Computed values

compound, system, functional, remark, result
the reaction CHCHO* → C2H2* + O* on Rh(211), -, optB88-vdW//rev-vdW-DF2, the same calculation in rev-vdW-DF2 missed its lab check, energy barrier for the surface reaction from the adsorbed initial state 0.75 eV
reaction Ru(acac)2(CO)* → Ru(acac)2* + CO* on Ru(0001), acac: acetylacetonate, RPBE//rev-vdW-DF2, -, energy barrier for the surface reaction from the adsorbed initial state 0.17 eV
"F atom transfer from adsorbed SiF3CH3 to the Si-terminated C54-TiSi2(111) surface, leaving SiF2CH3*", -, rev-vdW-DF2, this method missed its lab check, energy barrier for the surface reaction from the adsorbed initial state 0.97 eV; apparent activation energy relative to the gas-phase reactant 0.70 eV
dissociation of adsorbed CNH2 into adsorbed CNH and an adsorbed H atom on Si-terminated PtSi(011) (axes b < a < c), -, rev-vdW-DF2, this method missed its lab check; the surface itself rearranges, energy barrier for the surface reaction from the adsorbed initial state 0.96 eV
the reaction Mo((CH3)3CN)(N(CH3)2)2* → Mo(N(CH3)2)2* + (CH3)3CN* on Mo(111), -, optB88-vdW//rev-vdW-DF2, the same calculation in rev-vdW-DF2 missed its lab check, energy barrier for the surface reaction from the adsorbed initial state 0.34 eV
scission of surface-bound Ti(HBr)(NH2) into surface-bound Ti(NH2) and HBr on the N/Ti termination of TiN(100), -, optB88-vdW//rev-vdW-DF2, the same calculation in rev-vdW-DF2 missed its lab check; freeing the products takes more than this barrier; a reactant or product has no intact minimum, energy barrier for the surface reaction from the adsorbed initial state 0.49 eV
CH2CNCH2* dissociation to CH2CN* + CH2* on NiSi2(111)-Si, -, optB88-vdW//rev-vdW-DF2, the same calculation in rev-vdW-DF2 missed its lab check, energy barrier for the surface reaction from the adsorbed initial state 0.87 eV
decomposition of MoNI* to MoI* + N* on the Mo/N-terminated (001) surface of β-Mo2N, -, r2SCAN+rVV10//rev-vdW-DF2, "the same calculation in rev-vdW-DF2 missed its lab check; the barrier may be far too high, as the path may not begin at the reactant's lowest pose", energy barrier for the surface reaction from the adsorbed initial state 1.33 eV
the reaction AlH2(N(CH3)3)* → AlH2* + N(CH3)3* on Al/Ir-terminated IrAl(110), -, r2SCAN+rVV10//rev-vdW-DF2, "the same calculation in rev-vdW-DF2 missed its lab check; a bond is so stretched that an adsorbate may be little more than its pieces; only an estimate, as no saddle converged", energy barrier for the surface reaction from the adsorbed initial state 0.98 eV
hydrogen transfer from adsorbed CH3CHCHC to the Si-terminated TiSi(210) surface (b < c < a setting) to form adsorbed CH2CHCHC, -, r2SCAN+rVV10//rev-vdW-DF2, the same calculation in rev-vdW-DF2 missed its lab check, energy barrier for the surface reaction from the adsorbed initial state 1.04 eV
the reaction CCH2CH2C* → CCH2CHC* + H* on Ir(111), -, r2SCAN+rVV10//rev-vdW-DF2, the same calculation in rev-vdW-DF2 missed its lab check, energy barrier for the surface reaction from the adsorbed initial state 0.93 eV
CH3NC(CH3)NC* → CH2NC(CH3)NC* + H* on Co/Si-terminated CoSi(100), -, rev-vdW-DF2, this method missed its lab check, energy barrier for the surface reaction from the adsorbed initial state 0.67 eV
reaction Cu(CF3C(O)CC(CF3)O)(hfac)* → Cu(hfac)* + CF3C(O)CC(CF3)O* on Al-terminated θ-CuAl2(001), hfac: hexafluoroacetylacetonate, r2SCAN+rVV10//rev-vdW-DF2, the same calculation in rev-vdW-DF2 missed its lab check; the saddle has no imaginary mode on a rigid slab; the surface itself rearranges; further bonds break past the saddle, energy barrier for the surface reaction from the adsorbed initial state 0.79 eV
N(CH3)2 transfer from adsorbed CpAl(N(CH3)2)2 to the Al/Co-terminated CoAl(110) surface to leave adsorbed CpAl(N(CH3)2), -, RPBE//rev-vdW-DF2, the program warned about an electronic state, energy barrier for the surface reaction from the adsorbed initial state 0.61 eV
the reaction C2* → 2 C* on Al-terminated RuAl(100), -, r2SCAN+rVV10//rev-vdW-DF2, the same calculation in rev-vdW-DF2 missed its lab check, energy barrier for the surface reaction from the adsorbed initial state 2.62 eV
dissociation of adsorbed SiFI into adsorbed SiI and an adsorbed F atom on Si-terminated IrSi(011) (axes b < a < c), -, r2SCAN+rVV10//rev-vdW-DF2, the same calculation in rev-vdW-DF2 missed its lab check, energy barrier for the surface reaction from the adsorbed initial state 0.59 eV